DFT results

We ran PBEsol+DMFT on H6FeO3F3 [R3m] (remark: not the ground state) and found that its largest paramagnetic-state d-shell local moment at long times is 4.774 μB and its largest instantaneous d-shell magnetic moment is 4.795 μB.

We ran PET-OMat-S (machine-learned potential) on orthorhombic IrMgSn$_{2}$ [Cmcm, #63] and found that its E$_{form}$ is -0.33 eV/atom.

When monoclinic O$_{7}$Ti$_{2}$V$_{2}$ [C2/m, #12] is calculated with MS0, the net magnetization is 0.36 μ_B/atom.

When monoclinic SSeZn$_{2}$ [Cm, #8] (+1% axial strain in the [100] direction) is calculated with r2SCAN, the direction-averaged hole mass m$_{h}$ (harmonic mean) is 0.424 mₑ, the strain energy is 0.610 meV per atom and the uniaxial stress σ (positive in tension) is 0.894 GPa.

We ran PET-MAD-S 1.6 (machine-learned potential) on monoclinic Ag$_{4}$GePbSe$_{2}$Te$_{4}$ [Cm, #8] and found that its Hill shear modulus is 9.19 GPa, its modulus of elasticity (Hill average) is 25.42 GPa, its VRH Poisson's ratio is 0.382, its speed of sound (longitudinal, polycrystalline) is 2.725 km s⁻¹, its transverse elastic wave velocity in the polycrystal is 1.190 km s⁻¹ and its Debye temperature Θ$_{D}$ from the average sound velocity is 129.6 K.

When monoclinic S$_{2}$Se$_{2}$SnTi [Cm, #8] (-2.4% axial strain in the [010] direction) is calculated with rev-vdW-DF2, the DOS within ~0.2 eV of E$_{F}$ is 0.194 states/eV per atom.

We ran SevenNet-0 (machine-learned potential) on cubic AlSe$_{2}$ [Pa$\bar{3}$, #205] (remark: doubtful: it includes the strain energy of another functional's geometry) and found that its E$_{form}$ is -0.43 eV/atom.

We ran BEEF-vdW on orthorhombic NiPt$_{4}$RuSi$_{4}$ [Amm2, #38] (fixed RuPt$_{4}$NiGe$_{4}$ cell) and found that its DOS within ~0.2 eV of E$_{F}$ is 0.534 states/eV per atom.

When orthorhombic Ge$_{3}$Se [Cmcm, #63] is calculated with HSE06, the calculated band gap E$_{g}$ is 0.00 eV.

We ran WC on ScAuSn [P63/mmc] (remark: doubtful: it includes the strain energy of another functional's geometry) and found that its energy relative to the P$\bar{6}$2m phase is 0.13 meV per atom.

When monoclinic MgO$_{4}$ [P2/m, #10] is calculated with BEEF-vdW (remark: doubtful: a missing or small moment may come from starting with too little spin, or none), the DOS within ~0.2 eV of E$_{F}$ is 0.518 states/eV per atom.

When rhombohedral Be$_{3}$CdS$_{3}$Te [R3m, #160] is calculated with N12, the E$_{form}$ is -0.55 eV/atom.

When tetragonal ILu$_{3}$O$_{4}$ [P4/mmm, #123] is calculated with r2SCAN, the second-order elastic constant C$_{13}$ is 18.64 GPa, the second-order elastic constant C$_{33}$ is 74.57 GPa, the second-order elastic constant C$_{44}$ is 13.94 GPa and the VRH Poisson's ratio is 0.270.

When tetragonal Cu$_{2}$FeNi [I$\bar{4}$m2, #119] is calculated with LDA, the second-order elastic constant C$_{12}$ is 184.7 GPa, the second-order elastic constant C$_{13}$ is 183.8 GPa, the second-order elastic constant C$_{33}$ is 267.5 GPa, the second-order elastic constant C$_{44}$ is 121.4 GPa, the maximum local spin moment is 2.591 μB and the E$_{MCA}$ (positive: easy axis, negative: easy plane) is -0.044 meV per atom.

We ran WC on MgPd3 [Pmmn] (at 12 GPa) and found that its calculated band gap E$_{g}$ is 0.00 eV.

We ran PBEsol on MgY2Ni4Ge3 [P-4m2] and found that its mean atomic volume is 15.9 Å³ per atom.

When PbSn2Te3 [P-3m1] is calculated with vdW-DF2 (remark: without LO-TO splitting), the ω$_{max}$(Γ) is 115 cm-1.

We ran HSE06 on cubic Au$_{3}$Cr [Pm$\bar{3}$m, #221] (uud state) and found that its DOS within ~0.4 eV of E$_{F}$ is 0.252 states/eV per atom, its spin polarization near the Fermi level is 1.67 %, its maximum local spin moment is 4.017 μB and its ΔE relative to the FM-initialised state is 51.11 meV per Cr atom.

When tetragonal GaMg$_{3}$Pt$_{4}$ [P4/mmm, #123] is calculated with PBEsol (remark: without LO-TO splitting), the ω$_{max}$(Γ) is 318 cm-1.

We ran r2SCAN on CsKInBi [R3m] and found that its second-order elastic constant C$_{13}$ is 7.42 GPa, its second-order elastic constant C$_{33}$ is 14.76 GPa, its second-order elastic constant C$_{44}$ is 10.06 GPa, its VRH Poisson's ratio is 0.296, its speed of sound (longitudinal, polycrystalline) is 1.907 km s⁻¹ and its transverse elastic wave velocity in the polycrystal is 1.028 km s⁻¹.

We ran PBEsol+DMFT on tetragonal CuFe$_{2}$Ru$_{9}$ [P4/mmm, #123] (biaxially strained by -1.5% in the (001) plane) and found that its calculated band gap E$_{g}$ is 0.00 eV.

When Ni2AuIn [P4/mmm] (+1.5% biaxial strain in the (100) plane) is calculated with HSE06, the calculated band gap E$_{g}$ is 0.00 eV.

We ran PBEsol on trigonal As$_{2}$GaIn [P3m1, #156] (biaxially strained by +0.8% in the (10$\bar{1}$0) plane) and found that its mean atomic volume is 25.7 Å³ per atom.

We ran MACE-MPA-0 (machine-learned potential) on cubic holmium digallide (HoGa$_{2}$) [Fd$\bar{3}$m, #227] and found that its speed of sound (longitudinal, polycrystalline) is 3.745 km s⁻¹, its transverse elastic wave velocity in the polycrystal is 2.186 km s⁻¹ and its Debye temperature Θ$_{D}$ from the average sound velocity is 268.1 K.

When rhombohedral GeHgMn$_{2}$O$_{6}$ [R3, #146] is calculated with PBEsol (remark: doubtful: the gap is so narrow that the bands may be inverted), the effective mass of electrons is 0.41 mₑ.

We ran PBEsol on cubic I$_{6}$NbRb$_{2}$ [Fm$\bar{3}$m, #225] and found that its compression modulus is 13 GPa.

We ran MACE-MPA-0 (machine-learned potential) on rhombohedral AsIn$_{5}$N$_{4}$ [R3m, #160] and found that its mean atomic volume is 18.3 Å³ per atom.

When Al5As3Se3 [Pmm2] (at 2 GPa) is calculated with HSE06, the calculated band gap E$_{g}$ is 2.01 eV.

We ran SevenNet-l3i5 (machine-learned potential) on rhombohedral Al$_{2}$LaO$_{6}$Y [R32, #155] and found that its lowest zone-centre optic mode frequency (negative when imaginary) is -85.42 cm-1.

When orthorhombic AgAu$_{2}$Ge$_{2}$Ni$_{3}$ [Amm2, #38] is calculated with PET-OMat-S (machine-learned potential), the Hill shear modulus is 25.81 GPa, the modulus of elasticity (Hill average) is 71.45 GPa, the VRH Poisson's ratio is 0.384, the speed of sound (longitudinal, polycrystalline) is 3.473 km s⁻¹, the transverse elastic wave velocity in the polycrystal is 1.507 km s⁻¹ and the Debye temperature Θ$_{D}$ from the average sound velocity is 205.3 K.

We ran rev-vdW-DF2 on tetragonal Fe$_{5}$Si$_{3}$U [P4/mmm, #123] (remark: doubtful) and found that its DOS within ~0.2 eV of E$_{F}$ is 0.908 states/eV per atom, its spin polarization near the Fermi level is -35.18 % and its maximum local spin moment is 2.286 μB.

We ran r2SCAN on tetragonal Ga$_{6}$MoNb [P4/mmm, #123] and found that its E$_{form}$ is -0.22 eV/atom.